Calculated properties

Task: estimate the r²SCAN+rVV10 result for CoMnB (space group Fmmm).
Answer: electronic density of states near the Fermi level (within about 0.4 eV) 0.681 states/eV per atom, spin polarisation in the vicinity of the Fermi level -22.93 % and largest local spin magnetic moment μ_spin 1.810 μB

Task: estimate the HISS result for Ni5AuAg2 (space group Fmm2).
Answer: electronic density of states near the Fermi level (within about 0.4 eV) 0.209 states/eV per atom, spin polarisation in the vicinity of the Fermi level 4.13 % and largest local spin magnetic moment μ_spin 1.019 μB

Q: What does PBEsol give for ZrRu2In (space group Cmmm)?
A: The electronic density of states near the Fermi level (within about 0.4 eV) is 0.721 states/eV per atom and the ω_max(Γ) of the simulation cell is 233.4 cm⁻¹.

Q: What does HSE06 give for SrAgIn (space group Imm2)?
A: The electronic density of states near the Fermi level (within about 0.4 eV) is 0.452 states/eV per atom.

Task: estimate the optB88-vdW result for K2AuBr2Cl2 (space group Cmmm) (remark: doubtful: a missing or small moment may come from starting with too little spin, or none).
Answer: electronic density of states near the Fermi level (within about 0.4 eV) 0.322 states/eV per atom

Task: estimate the LDA result for NiCd2Zn3O6 (space group R3).
Answer: electronic density of states near the Fermi level (within about 0.4 eV) 0.269 states/eV per atom, spin polarisation in the vicinity of the Fermi level -91.15 % and largest local spin magnetic moment μ_spin 1.493 μB

Task: estimate the HSE06 result for SnPb4Si3 (space group Amm2).
Answer: electronic density of states near the Fermi level (within about 0.4 eV) 0.330 states/eV per atom

Task: estimate the HISS result for Ti3C2Si (space group P63/mmc).
Answer: electronic density of states near the Fermi level (within about 0.4 eV) 0.243 states/eV per atom